Calculations on a neutral Al vacancy (V_Al) in orthorhombic Ga₂AlN₃ (space group Imm2) with r²SCAN yield a vacancy-induced Δμ_tot of 3 μB.
With r2SCANh, we obtain for a neutral O vacancy in Er2Ti2O7 (space group Fd-3m) (remark: 4f moments left out) a vacancy-induced Δμ_tot of 0.00 μB.
With r2SCAN+rVV10, we obtain for a neutral Te vacancy (V_Te) in monoclinic MgZn₂Te₃ (space group Cc) a vacancy-induced Δμ_tot of 0.00 μB.
With r²SCAN, we obtain for a neutral Ga vacancy (V_Ga) in orthorhombic Dy₃Rh₂Ga₉ (space group Immm) (remark: 4f moments left out) a vacancy-induced Δμ_tot of 0.00 μB.